First-principles data

At the PBEsol on HSE06 geometries level, Zr-site Mn in monoclinic ZrO2 (No. 14) (charge 0, spin 3/2, about C1 symmetry, nucleus: Zr with 7 O at 2.04 to 2.26 Å, 3.12 Å from the atom with the most spin) (remark: hardly checked against measurements for such a metal; the isotropic part lacks core polarization) shows a ⁹¹Zr anisotropic hyperfine coupling constant b (A∥ = a + 2b) of -0.84 MHz.
At the HSE06 level, the La-W pair (La_{Zr}–W_{Hf}) in Hf1 O4 Zr1 (No. 7) (polar orthorhombic phase, Hf and Zr in alternate (001) planes, charge -2, spin 3/2, about C1 symmetry, nucleus: Zr with 7 O at 2.05 to 2.22 Å, 3.48 Å from the atom with the most spin) (remark: hardly checked against measurements for such a metal; the isotropic part lacks core polarization) shows a ⁹¹Zr anisotropic hyperfine coupling constant b (A∥ = a + 2b) of -0.33 MHz.